Simulation summary

Crystal	Symmetry	Functional	Result
rhombohedral Ba3Bi(BO3)3	R-3, #148	r2SCAN shifted to the HSE06 gap	static refractive index n(0) 1.87; high-frequency dielectric constant ε∞ 3.50; n at 589 nm 1.91; optical anisotropy Δn in the long-wavelength limit 0.032; 589 nm birefringence 0.038; constringence 34
cubic KYb3F10	-	r2SCAN shifted to the HSE06 gap	static refractive index n(0) 1.47; high-frequency dielectric constant ε∞ 2.17; n at 589 nm 1.48; constringence 150; direct absorption onset at α = 1 μm⁻¹ 6.46 eV; calculated offset of the absorption onset above the band gap 0.00 eV
monoclinic SrAgCrF6	P2_1/c, #14	r2SCAN+U shifted to the HSE06 gap	static refractive index n(0) 1.56; high-frequency dielectric constant ε∞ 2.44; n at 589 nm 1.58; optical anisotropy Δn in the long-wavelength limit 0.011; 589 nm birefringence 0.011; constringence 64
triclinic C15H14BrNO3	P-1, #2	r2SCAN+rVV10 shifted to the HSE06 gap	static refractive index n(0) 1.84; high-frequency dielectric constant ε∞ 3.38; n at 589 nm 1.91; optical anisotropy Δn in the long-wavelength limit 0.468; 589 nm birefringence 0.558; constringence 15
monoclinic Rb5IO6	C2/m, #12	r2SCAN shifted to the HSE06 gap	static refractive index n(0) 1.69; high-frequency dielectric constant ε∞ 2.87; n at 589 nm 1.72; optical anisotropy Δn in the long-wavelength limit 0.015; 589 nm birefringence 0.017; constringence 35
FeHf2F11	Ibam	r2SCAN+U shifted to the HSE06 gap	static refractive index n(0) 1.55; high-frequency dielectric constant ε∞ 2.39; n at 589 nm 1.56; optical anisotropy Δn in the long-wavelength limit 0.030; 589 nm birefringence 0.033; constringence 54
monoclinic Pb2In3PaTe6	C2/m, #12	r2SCAN shifted to the HSE06 gap with spin–orbit coupling	static refractive index n(0) 3.97; high-frequency dielectric constant ε∞ 15.7; n at 589 nm 4.75; optical anisotropy Δn in the long-wavelength limit 0.116; 589 nm birefringence 0.199; direct absorption onset at α = 1 μm⁻¹ 1.24 eV
cubic Sr2FeOsO6	Fm-3m, #225	r2SCAN+U shifted to the HSE06 gap	static refractive index n(0) 2.48; high-frequency dielectric constant ε∞ 6.14; n at 589 nm 3.06; direct absorption onset at α = 1 μm⁻¹ 2.19 eV; calculated offset of the absorption onset above the band gap 0.40 eV; direct absorption onset at α = 10 μm⁻¹ 2.31 eV
orthorhombic ordered MgTe0.75S0.25	Pmn2_1, #31	r2SCAN+rVV10 shifted to the HSE06 gap	static refractive index n(0) 2.23; high-frequency dielectric constant ε∞ 4.98; n at 589 nm 2.35; optical anisotropy Δn in the long-wavelength limit 0.025; 589 nm birefringence 0.034; constringence 14
rhombohedral Ba4RhO6	R-3c, #167	r2SCAN shifted to the HSE06 gap	static refractive index n(0) 2.28; high-frequency dielectric constant ε∞ 5.18; n at 589 nm 1.84; optical anisotropy Δn in the long-wavelength limit 0.137; 589 nm birefringence 0.092; direct absorption onset at α = 1 μm⁻¹ 1.57 eV
rhombohedral PuH2Br	R-3m, #166	r2SCAN+rVV10 shifted to the HSE06 gap	static refractive index n(0) 2.15; high-frequency dielectric constant ε∞ 4.61; n at 589 nm 2.22; optical anisotropy Δn in the long-wavelength limit 0.082; 589 nm birefringence 0.110; constringence 20
scheelite ScVO4	-	r2SCAN shifted to the HSE06 gap	static refractive index n(0) 2.32; high-frequency dielectric constant ε∞ 5.38; n at 589 nm 2.41; optical anisotropy Δn in the long-wavelength limit 0.177; 589 nm birefringence 0.200; constringence 21
Rb2La2US6	C2/m	r2SCAN+rVV10 shifted to the HSE06 gap	static refractive index n(0) 2.02; high-frequency dielectric constant ε∞ 4.09; n at 589 nm 2.09; optical anisotropy Δn in the long-wavelength limit 0.150; 589 nm birefringence 0.178; direct absorption onset at α = 1 μm⁻¹ 3.47 eV
monoclinic Sr2AcUO6	P2_1/c, #14	r2SCAN+U shifted to the HSE06 gap	static refractive index n(0) 1.93; high-frequency dielectric constant ε∞ 3.73; n at 589 nm 1.96; optical anisotropy Δn in the long-wavelength limit 0.027; 589 nm birefringence 0.029; constringence 39
trigonal W2MoSe4S2	P3m1, #156	r2SCAN shifted to the HSE06 gap with spin–orbit coupling	static refractive index n(0) 3.42; high-frequency dielectric constant ε∞ 11.7; n at 589 nm 4.18; optical anisotropy Δn in the long-wavelength limit 0.747; 589 nm birefringence 1.442; direct absorption onset at α = 1 μm⁻¹ 1.68 eV
orthorhombic Ca3O2(AsO4)	Cmc2_1, #36	r2SCAN shifted to the HSE06 gap	static refractive index n(0) 1.94; high-frequency dielectric constant ε∞ 3.75; n at 589 nm 2.26; optical anisotropy Δn in the long-wavelength limit 0.609; 589 nm birefringence 1.320; direct absorption onset at α = 1 μm⁻¹ 2.48 eV
tetragonal Li2CaH4	I4_1/amd, #141	r2SCAN shifted to the HSE06 gap	static refractive index n(0) 1.87; high-frequency dielectric constant ε∞ 3.48; n at 589 nm 1.94; optical anisotropy Δn in the long-wavelength limit 0.045; 589 nm birefringence 0.071; constringence 16
monoclinic Mg3AsP	P2_1/m, #11	r2SCAN+rVV10 shifted to the HSE06 gap	static refractive index n(0) 2.56; high-frequency dielectric constant ε∞ 6.56; n at 589 nm 2.82; optical anisotropy Δn in the long-wavelength limit 0.044; 589 nm birefringence 0.066; direct absorption onset at α = 1 μm⁻¹ 2.59 eV
orthorhombic Bi2SeS2	Immm, #71	r2SCAN shifted to the HSE06 gap with spin–orbit coupling	static refractive index n(0) 4.43; high-frequency dielectric constant ε∞ 19.6; n at 589 nm 4.89; optical anisotropy Δn in the long-wavelength limit 0.531; 589 nm birefringence 1.461; direct absorption onset at α = 1 μm⁻¹ 0.59 eV
orthorhombic Ba2CaBi2	Cmc2_1, #36	r2SCAN shifted to the HSE06 gap with spin–orbit coupling	static refractive index n(0) 2.99; high-frequency dielectric constant ε∞ 8.92; n at 589 nm 3.70; optical anisotropy Δn in the long-wavelength limit 0.045; 589 nm birefringence 0.524; direct absorption onset at α = 1 μm⁻¹ 1.19 eV
monoclinic Na2LiCrF6	P2_1/c, #14	r2SCAN+U shifted to the HSE06 gap	static refractive index n(0) 1.45; high-frequency dielectric constant ε∞ 2.09; n at 589 nm 1.46; optical anisotropy Δn in the long-wavelength limit 0.003; 589 nm birefringence 0.003; constringence 77
monoclinic Fr3LaF6	C2/m, #12	r2SCAN shifted to the HSE06 gap with spin–orbit coupling	static refractive index n(0) 1.48; high-frequency dielectric constant ε∞ 2.18; n at 589 nm 1.49; optical anisotropy Δn in the long-wavelength limit 0.004; 589 nm birefringence 0.004; constringence 63
trigonal ordered Cs1.5Rb0.5WS4	P-3m1, #164	r2SCAN+rVV10 shifted to the HSE06 gap	static refractive index n(0) 2.11; high-frequency dielectric constant ε∞ 4.44; n at 589 nm 2.27; optical anisotropy Δn in the long-wavelength limit 0.042; 589 nm birefringence 0.044; constringence 7.8
skutterudite IrAs3	-	r2SCAN shifted to the HSE06 gap	static refractive index n(0) 3.88; high-frequency dielectric constant ε∞ 15.1; n at 589 nm 4.36; direct absorption onset at α = 1 μm⁻¹ 0.87 eV; calculated offset of the absorption onset above the band gap 0.12 eV; direct absorption onset at α = 10 μm⁻¹ 2.28 eV